Task: estimate the PBEsol result for ZrMo2NbN4 (space group Cmmm, orthorhombic).
Answer: E_f -0.9 eV per atom

Q: What does PBEsol give for InAlO3 (space group R32, rhombohedral) (-0.8% biaxial strain in the (11-20) plane)?
A: The (11-20) out-of-plane strain is 0.657 %.

Task: estimate the SCAN result for La2PtO4 (space group I4/mmm).
Answer: cell volume per atom 15 Å³/atom

Task: estimate the PBE result for MnFePtNi (space group Pmm2, orthorhombic).
Answer: cell volume per atom 13 Å³/atom

Q: What does PET-OMat-S (machine-learned potential) give for YGaAl2N4 (space group P3m1, trigonal)?
A: The E_f is -1.1 eV per atom.

Task: estimate the PBEsol result for Mg2YCSb (space group P4/mmm, tetragonal).
Answer: E_f -0.4 eV per atom

Task: estimate the PBEsol result for PbLaAlO4 (space group I4mm).
Answer: density 8.119 g/cm³, mean NN distance 2.091 Å, lattice parameter along the a axis 3.771 Å, lattice constant c 12.57 Å and average distance from the Pb site to its 9 nearest neighbors 2.667 Å

Task: estimate the PBE result for beta-tin Si (space group I41/amd) (+4.5% uniaxial strain along [110]) (remark: without LO-TO splitting).
Answer: ω_max(Γ) 301 1/cm
In experiments on unstrained Si (diamond, Fd-3m), the highest zone-centre phonon is 521 cm⁻¹ (Raman scattering).

Q: What does PBE give for LuFe6Ge3Si3 (space group P-6m2, hexagonal) (+2.4% uniaxial strain along [0001])?
A: The net magnetization is 0.6 μ_B/atom.

Task: estimate the r2SCAN result for KSn2Cl5 (space group I4/mcm, tetragonal) (at 2 GPa).
Answer: lowest optical-branch frequency at the BZ center (negative for an imaginary mode) 44.16 1/cm, average electronic part of the relative permittivity 4.290, long-wavelength refractive index n∞ averaged over polarisation directions 2.071 and birefringence (ne − no) -0.277

Q: What does PW91 give for an ultrathin sheet of tin selenide (-1% biaxial strain in its plane)?
A: The electron band mass is 0.12 m_e.

Task: estimate the PBEsol result for CuFe2Co2Ni7 (space group P-4m2, tetragonal) (+2.25% shear strain between [110] and [001]).
Answer: net magnetization 1.0 μ_B/atom